First-principles data

zirconium copper aluminum germanide (Zr₃CuAl₃Ge₂) in P6̄2m, germanium-site silicon (Si_Ge), 1 in every 6 substituted
functional: GGA-PBEsol
substitutional energy: -0.17 eV

Mo2GaC, (10-10) film, about 8 Å thick
functional: vdW-DF3-opt1
calculated electronic band gap: 0.00 eV

V₂CS in R3̄m, sulfur-site iodine (I_S), 1 in every 7 substituted
functional: LDA
remark: doubtful: it includes the strain energy of another functional's geometry
substitutional energy: 3.35 eV

lead tin sulfide (Pb₄Sn₃S₇) in Cm
functional: MS1
calculated energy gap between occupied and unoccupied states: 0.123 eV

ZrSnS₂Se₂ in C2/m
functional: HSE06+D3
calculated min. direct gap: 1.362 eV

AgC4N3 in Ima2, Pb substituting for Ag, 1 in 4
functional: MVS
total spin moment ms of the cell: 0.999 μ_B
maximum site-projected spin moment: 0.313 μ_B

HfZr3Co4Zn2 in C2
functional: WC
remark: doubtful: it includes the strain energy of another functional's geometry
mixing energy relative to Hf₂Co₂Zn and Zr₂Co₂Zn in the Immm structure: 0.531 meV/atom

Ti4O5 in I4/m
functional: r²SCAN
a: 6.596 Å
unit-cell edge length c: 4.143 Å
lab value: a = 6.594 Å (ordered tetragonal superstructure, long annealed at 700 and 400 C)

Ta2NbRu in Fm-3m, (110) surface, 6.8 Å film
functional: GGA-PBEsol
average DOS within approximately ±0.2 eV of the Fermi level: 1.081 states/eV per atom

MgCdSSe in P3m1, sulfur-site arsenic (As_S) (site 3 of 3), 1 in every 9 substituted
functional: optB88-vdW
remark: doubtful: it includes the strain energy of another functional's geometry
substitutional energy: 3.23 eV

(110)-oriented ordered RbCl₀.₈I₀.₂ surface in C2/m, 13.4 Å thin film
functional: HSE12
E_vac − E_CBM: 1.17 eV

Nb-Rh compound NbRh, thin film exposing the (001) face, ~11 Å thick
functional: HISS
workfunction: 4.35 eV

Ti₅C₃P₂ in R3̄m, neutral missing titanium atom (v_Ti) (site 1 of 3), 40-atom simulation cell
functional: r²SCAN
mean outward NN displacement Δr around the defect: 0.102 Å
maximum host-atom displacement: 0.103 Å

(001)-oriented monoclinic wolframite-type CuWO₄ surface in P2/c, 10.0 Å thin film
functional: GGA-PBEsol
remark: not the ground state
maximum site-projected spin moment: 0.572 μ_B

magnesium zirconium niobium oxide (MgZrNb₂O₈) in P2, neutral missing niobium atom (v_Nb) (site 2 of 2), 48-atom simulation cell
functional: vdW-DF-C09
remark: doubtful
calculated largest spacing between adjacent energy levels near the Fermi level: 2.397 eV

Ba-Ga-Sn compound Ba₅Ga₅Sn in P6̄m2, barium-site yttrium (Y_Ba) (14-fold site), 1 in every 15 substituted
functional: r²SCAN
a: 5.972 Å
unit-cell edge length c: 10.87 Å
doped-site bond distance d_avg, averaged over the 14 nearest neighbours: 3.457 Å
change in average atomic volume: -2.374 %

potassium chromium selenide (KCr₅Se₈) in C2/m, neutral missing selenium atom (v_Se) (site 4 of 4), 28-atom simulation cell
functional: r²SCAN
total spin moment ms of the cell: 32 μ_B
maximum site-projected spin moment: 3.523 μ_B

K2O6ICl in Pm
functional: MACE-MPA-0 (machine-learned potential)
Debye temperature from elastic wave velocities: 207.1 K

(101̄0)-oriented Y₃PTe₂ surface in P3̄m1, 10.7 Å thin film
functional: r²SCAN
workfunction: 3.45 eV

Ta-Pt-Ni compound TaPt₂Ni in Pmmn, (100) slab, 4.4 Å thin film
functional: HSE06
calculated electronic band gap: 0.00 eV

ordered TaAs₀.₄P₀.₆ in P6̄m2
functional: rev-vdW-DF2
average DOS within approximately ±0.4 eV of the Fermi level: 0.189 states/eV per atom

D022 WNi₃, neutral missing nickel atom (v_Ni) (site 1 of 2), in the tungsten-rich limit, using a cell of 36 atoms
functional: BEEF-vdW
remark: doubtful: it includes the strain energy of another functional's geometry
E_form: 1.48 eV

In₂Ga₂Se₅Te in Cm, freestanding sheet, 1L
functional: BEEF-vdW
remark: doubtful
E_vac − E_CBM: 5.32 eV

Tl2HgSnTe4 in I-42m
functional: HSE06
formation energy: -0.31 eV/atom